{"compound": "NbW4", "space_group": "I4/m, #87", "method": "HSE06 hybrid DFT", "remark": "without LO-TO splitting", "highest-frequency Γ mode without LO–TO splitting [cm-1]": 269}
{"compound": "CTe2", "space_group": "Pbcn, #60", "system": "P = 1 GPa", "method": "PET-OMat-S+D3(BJ) (machine-learned potential)", "remark": "without LO-TO splitting", "highest-frequency Γ mode without LO–TO splitting [cm-1]": 1031}
{"compound": "MgPb2Zn3Te6", "space_group": "P3m1, #156", "method": "SevenNet-l3i5 (machine-learned potential)", "remark": "without LO-TO splitting", "highest-frequency Γ mode without LO–TO splitting [cm-1]": 229}
{"compound": "NbTaGe", "space_group": "I4/mmm", "method": "PET-OMat-S (machine-learned potential)", "remark": "without LO-TO splitting", "highest-frequency Γ mode without LO–TO splitting [cm-1]": 243}
{"compound": "K2AgAuSe2", "space_group": "P-6m2, #187", "method": "DFT (PBEsol)", "remark": "without LO-TO splitting", "highest-frequency Γ mode without LO–TO splitting [cm-1]": 166}
{"compound": "Hf5MoNi4", "space_group": "P4/mmm, #123", "method": "SevenNet-l3i5 (machine-learned potential)", "remark": "without LO-TO splitting", "highest-frequency Γ mode without LO–TO splitting [cm-1]": 187}
{"compound": "InAlSbAs", "space_group": "Pmm2", "method": "DFT (PBEsol)", "remark": "without LO-TO splitting", "highest-frequency Γ mode without LO–TO splitting [cm-1]": 323}
{"compound": "Ti2Ni4CdGa", "space_group": "P4/mmm", "method": "HSE06 hybrid DFT", "remark": "without LO-TO splitting", "highest-frequency Γ mode without LO–TO splitting [cm-1]": 301}
{"compound": "Ni2CuAl4", "space_group": "C2/m", "method": "DFT (PBEsol)", "remark": "without LO-TO splitting", "highest-frequency Γ mode without LO–TO splitting [cm-1]": 372}
{"compound": "Li2ZnGeSe4", "space_group": "Pmn21, #31", "method": "PET-OMAD-S (machine-learned potential)", "remark": "without LO-TO splitting", "highest-frequency Γ mode without LO–TO splitting [cm-1]": 376}
{"compound": "CSe2", "space_group": "P42/mnm, #136", "system": "P = 3 GPa", "method": "rVV10", "remark": "without LO-TO splitting", "highest-frequency Γ mode without LO–TO splitting [cm-1]": 1239}
{"compound": "RhCuIn3", "space_group": "I4mm, #107", "method": "PET-OMat-S (machine-learned potential)", "remark": "without LO-TO splitting", "highest-frequency Γ mode without LO–TO splitting [cm-1]": 161}